wurtzite GaN [No. 186], K on the Ga site (K$_{\mathrm{Ga}}$), charge -1, spin 1/2, about Cs symmetry, nucleus: Ga with 4 N at 1.93 to 1.95 Å, 4.59 Å from the atom with the most spin, mean of 2 alike; PBEsol on HSE06 geometries (remark: rough, as it's sensitive to the k-mesh; the isotropic part lacks core polarization); gallium-69 contact hyperfine constant: 0.30 MHz; ⁶⁹Ga anisotropic hyperfine parameter b (A∥ = a + 2b): 3.11 MHz
cubic MgO [No. 225], Ga-vacancy pair (Ga$_{\mathrm{Mg}}$–V$_{\mathrm{Mg}}$), charge 0, spin 1/2, about Cs symmetry, nucleus: Ga with 6 O at 1.95 to 2.13 Å, part of the defect, 4.6 Å from the atom with the most spin; DD-PBE0 on HSE06 geometries (remark: HSE06, which gave the structure, may spread the hole too far; the isotropic part lacks core polarization); gallium-69 contact hyperfine constant: -1.74 MHz; ⁶⁹Ga anisotropic hyperfine parameter b (A∥ = a + 2b): 0.20 MHz
zinc-blende GaAs [F-43m], interstitial W, charge +3, spin 3/2, about Td symmetry, nucleus: Ga with 4 As at 2.43 to 2.51 Å, 4.73 Å from the atom with the most spin, mean of 12 alike; DD-PBE0 on HSE06 geometries (remark: the isotropic part lacks core polarization); gallium-69 contact hyperfine constant: 3.43 MHz; ⁶⁹Ga anisotropic hyperfine parameter b (A∥ = a + 2b): 0.47 MHz
beta-Ga$_2$O$_3$ [No. 12], Li-S pair (Li$_{\mathrm{Ga}}$–S$_{\mathrm{O}}$), charge -1, spin 1/2, on the Ga site with 4 O at a mean 1.84 Å and the O site with 3 Ga at a mean 1.91 Å, about Cs symmetry, nucleus: Ga with 4 O at 1.83 to 1.87 Å, 3.29 Å from the atom with the most spin, mean of 2 alike; DD-PBE0 on HSE06 geometries (remark: this charge is never the stable one; the isotropic part lacks core polarization); gallium-69 contact hyperfine constant: -11.7 MHz; ⁶⁹Ga anisotropic hyperfine parameter b (A∥ = a + 2b): 0.31 MHz
wurtzite ZnO [P63mc], Ga on Zn's site next to N on O's site, charge +1, spin 1/2, about Cs symmetry, nucleus: Ga with 3 O at 1.87 to 1.88 Å and 1 N at 1.89 Å, part of the defect, 1.89 Å from the atom with the most spin; DD-PBE0 on HSE06 geometries (remark: the isotropic part lacks core polarization); gallium-69 contact hyperfine constant: -113 MHz; ⁶⁹Ga anisotropic hyperfine parameter b (A∥ = a + 2b): 2.32 MHz
diamond cubic Si [Fd-3m], Ga on Si's site next to S on Si's site, charge 0, spin 1/2, about C3v symmetry, nucleus: Ga with 3 Si at 2.38 Å and 1 S at 2.59 Å, part of the defect, 4.0 Å from the atom with the most spin; DD-PBE0 on HSE06 geometries (remark: probably depends on the cell's size; the isotropic part lacks core polarization); gallium-69 contact hyperfine constant: 7.19 MHz; ⁶⁹Ga anisotropic hyperfine parameter b (A∥ = a + 2b): 5.27 MHz
3C-GaP, vacancy-H pair (V$_{\mathrm{P}}$–H$_{\mathrm{i}}$), charge +1, spin 1/2, about Cs symmetry, nucleus: Ga with 1 H at 1.60 Å and 3 P at 2.35 to 2.36 Å, 3.91 Å from the atom with the most spin; PBEsol on HSE06 geometries (remark: this charge is never the stable one; the isotropic part lacks core polarization); gallium-69 contact hyperfine constant: 450 MHz; ⁶⁹Ga anisotropic hyperfine parameter b (A∥ = a + 2b): 16.1 MHz
InGaZnO4 [P2/m], W on In's site next to a vacancy of Zn, Ga and Zn ordered in rows, charge 0, spin 1/2, on the In site with 6 O at a mean 2.19 Å, about C1 symmetry, nucleus: Ga with 5 O at 1.86 to 2.04 Å, 3.15 Å from the atom with the most spin; r²SCAN on HSE06 geometries (remark: sensitive to the k-mesh; the isotropic part lacks core polarization; in a test radical the isotropic part was over 25% off the all-electron value); gallium-69 contact hyperfine constant: 202 MHz; ⁶⁹Ga anisotropic hyperfine parameter b (A∥ = a + 2b): 2.35 MHz
rutile SnO$_2$, Ga-Ga pair (Ga$_{\mathrm{Sn}}$–Ga$_{\mathrm{Sn}}$), charge -1, spin 1/2, about Cs symmetry, nucleus: Ga with 6 O at 1.94 to 2.17 Å, part of the defect, 2.17 Å from the atom with the most spin; HSE06 (remark: the isotropic part lacks core polarization); gallium-69 contact hyperfine constant: -35.6 MHz; ⁶⁹Ga anisotropic hyperfine parameter b (A∥ = a + 2b): -0.59 MHz
alpha-quartz SiO$_2$ [No. 154], Ga-Sn pair (Ga$_{\mathrm{Si}}$–Sn$_{\mathrm{Si}}$), charge 0, spin 1/2, about C1 symmetry, nucleus: Ga with 4 O at 1.75 to 1.98 Å, part of the defect, 1.98 Å from the atom with the most spin; r²SCAN on HSE06 geometries (remark: the isotropic part lacks core polarization; in a test radical the isotropic part was over 25% off the all-electron value); gallium-69 contact hyperfine constant: -58.3 MHz; ⁶⁹Ga anisotropic hyperfine parameter b (A∥ = a + 2b): -1.84 MHz
diamond-cubic Ge, Ga-vacancy complex (Ga$_{\mathrm{Ge}}$–V$_{\mathrm{Ge}}$), at the measured lattice, charge -2, spin 1/2, about Cs symmetry, nucleus: Ga with 3 Ge at 2.43 Å, part of the defect, 3.73 Å from the atom with the most spin; r²SCAN on HSE06 geometries (remark: probably depends on the cell's size; sensitive to the k-mesh; the isotropic part lacks core polarization; in a test radical the isotropic part was over 25% off the all-electron value); gallium-69 contact hyperfine constant: -11.7 MHz; ⁶⁹Ga anisotropic hyperfine parameter b (A∥ = a + 2b): 2.42 MHz
sapphire (Al$_2$O$_3$), Ga-Ga pair (Ga$_{\mathrm{Al}}$–Ga$_{\mathrm{Al}}$), charge -1, spin 1/2, about C1 symmetry, nucleus: Ga with 4 O at 1.98 to 2.27 Å, part of the defect and with the most spin; PBEsol on HSE06 geometries (remark: this charge is never the stable one; the isotropic part lacks core polarization); gallium-69 contact hyperfine constant: 7488 MHz; ⁶⁹Ga anisotropic hyperfine parameter b (A∥ = a + 2b): 2.29 MHz